According to r2SCAN+rVV10, polar o-phase (Pca21) Hf$_{0.25}$Zr$_{0.75}$O$_2$ containing uncompensated O vacancies at a site concentration of 3.12% (stress-free, one quasi-random Zr24Hf8O62 cell, uniform polarization reversal with oxygen crossing the cation planes, through Pbcm) (remark: this method missed its lab check; real films switch at far lower fields) has an E$_c$,int from the path's maximum slope, forward direction of 13.4 MV/cm and an intrinsic coercive field from the maximum slope of the switching path, backward of 13.0 MV/cm.
At the HSE06+rVV10 on r2SCAN+rVV10 geometries level, one Na atom on free-standing pristine monolayer GaSe (remark: not checked against measurements) shows a through-plane migration barrier across the sheet from the landing site of 1.51 eV.
At the r2SCAN+rVV10 on rev-vdW-DF2 geometries level, an ordered monolayer of the thiol C4H10S (R-SH → RS* + ½ H2, R = butyl) on bare TiN(100) (remark: this kind of calculation missed its lab check) shows an optimal packing density among 3.2, 3.74 and 4.48 (lowest energy per molecule) of 3.20 molecules/nm².
According to RPBE-D3//r2SCAN+rVV10, tBuOH adsorbed on α-cristobalite SiO2(101) with 4.9 single silanols per nm² (coverage 0.61 per nm², intact) (remark: the same calculation in r2SCAN+rVV10 missed its lab check) has an adsorption energy, defined as E(adsorbate/surface) − E(surface) − E(free adsorbate) of -0.82 eV.
According to ωB97M-V//ωB97X-D3(BJ), the electron-induced heterolytic cleavage NBr$_2$ → NBr⁺ + Br⁻ in the gas phase (remark: not checked against measurements) has an E$_{th}$ (thermochemical, 0 K) of 8.73 eV.
At the PBE0-D3(BJ) on r2SCAN+rVV10 geometries level, one HCl molecule in organosilicate glass (SiCOH) with one methyl group to each Si (modelled as Si22C22O33H66) (at one cell's lowest site, centred 1.41 Å from the nearest atom of the undisturbed glass, closest contact H to O 1.78 Å) (remark: not checked against measurements; the glass is a bond-switching model) shows an E(host + dissolved gas) − E(host) − E(free gas) of -0.43 eV.
According to harmonic transition-state theory on optB88-vdW//rev-vdW-DF2, Ta(CH$_3$O)(NH)* → Ta(CH$_3$O)* + NH* on the N-terminated ε-TaN(10$\bar{1}$1) surface (remark: the same calculation in rev-vdW-DF2 missed its lab check on barriers; the saddle has no imaginary mode on a rigid slab) has a 200 °C forward rate constant, log10(k/s⁻¹) of 4.7, a 300 °C forward rate constant, log10(k/s⁻¹) of 6.1, a 400 °C forward rate constant, log10(k/s⁻¹) of 7.0 and a log10 of the reverse rate coefficient in s⁻¹ per surface site at 300 °C, for unit coverages of the reacting species of 7.8.
At the r2SCAN-D4//ωB97X-D3(BJ) level, the gas-phase dissociative ionization e⁻ + HfCp2(NH2)2 → HfCp(NH2)2 + Cp⁺ + 2 e⁻ (remark: not checked against measurements) shows an E$_{th}$ (thermochemical, 0 K) of 11.94 eV.
According to HSE06-D3(BJ)//r2SCAN+rVV10, the reaction Al* + CF3COOH(g) → Al(CF3COO)* + H* (on O) at a top Al atom (originally bonded to 3 O) on clean α-Al$_2$O$_3$(0001) (1.37 nm² cell) (remark: not checked against measurements) has a reaction energy for uptake of the ligand of -2.50 eV.
According to GGA-PBEsol, the band of the antisymmetric deformation of CH3 bonded to N (the higher in wavenumber of 2 such; 3 modes per cell) at the reacting site after the step O-H* + Hf(NEtMe)4 → O-Hf(NEtMe)3* + HNEtMe on Si(100)-(2×1), with one OH and one H on each dimer, and every OH on the same side of the row (1.2 nm² cell) (remark: the product may have lower forms) has an intensity-weighted mean harmonic frequency of 1436 1/cm.
At the r²SCAN level, an O atom (bonded to 2 Ga and 1 Zn at 1.81 to 1.93 Å) in InGaZnO$_4$ (amorphous, quench rate = 270 K/ps) (defect-free, quenched sample 8) (remark: such values missed their lab check; a learned potential made the glass) shows an oxygen-17 quadrupolar coupling C_Q of 5.71 MHz and an EFG asymmetry parameter η of 0.57.
According to LAK on r2SCAN geometries, a Zn atom (bonded to 3 O and 1 H; to 4 O without the defect; 1.93 Å from the defect) at an O vacancy holding two H (charge +2; as one H on metal and a hydroxyl; the missing O was bonded to 1 In, 1 Ga and 2 Zn; nearest metals Ga at 1.7 Å, Zn at 2.1 Å, Zn at 2.3 Å, In at 2.8 Å and Ga at 3.5 Å) in amorphous multicomponent oxide with In, Ga and Zn cations in a mole ratio of 1:3:2 (remark: such values missed their lab check; a learned potential made the glass) has a QCC C_Q for Zn-67 of 41.0 MHz.
At the rev-vdW-DF2 level, the reaction cyclo[C(CH2CH3)(SiI2)CHCHCHCH]* → cyclo[C(CH2CH3)(SiI)CHCHCHCH]* + I* on Si-terminated CoSi2(111) (remark: not checked against measurements) shows a ΔE$_r$ (each adsorbed species calculated separately) of -0.51 eV.
According to transition-state theory on rev-vdW-DF2//r2SCAN+rVV10, the reaction HfCp2Me2 → Hf(C5H5)2Me* + Me* (HfCp2Me2 = bis(cyclopentadienyl)dimethylhafnium) on Mo native oxide, modeled as a-MoO$_3$ with 4.1 OH/nm² (1.46 nm² cell, gas at 10 Pa) (remark: this method missed its lab check on sticking probabilities; an upper limit; from a constrained structure, not a true saddle; one patch of a glass that a learned potential made; with estimated vibrations) has a log10 of the first-order rate constant for reaction of the adsorbed species, in s⁻¹, at 250 °C of 3.2.
According to RPBE//rev-vdW-DF2, HI* + O* → OH* + I* on IrAl (110), mixed Al–Ir terminated surface (remark: the top lies below the separated reactants or products) has an activation barrier from reactants adsorbed at infinite separation of -0.03 eV.
According to r²SCAN, an O atom (bonded to 3 In and 1 Ga; to 2 In and 1 Ga without the defect; 3.89 Å from the defect) at an O vacancy (charge +2; the missing O was bonded to 2 In and 2 Zn; nearest metals Zn at 2.2 Å, Zn at 2.7 Å, In at 2.9 Å, Ga at 3.1 Å and Ga at 3.1 Å) in amorphous multicomponent oxide with In, Ga and Zn cations in a mole ratio of 3:1:1 (remark: such values missed their lab check; a learned potential made the glass) has an oxygen-17 quadrupolar coupling C_Q of 3.02 MHz and an EFG asymmetry parameter η of 0.80.